First-principles data

- TiSc2N3 in No. 71: PET-OMAD-S (machine-learned potential) energy relative to the composition-weighted average of TiN and ScN in their Fm-3m forms -1.946 meV/atom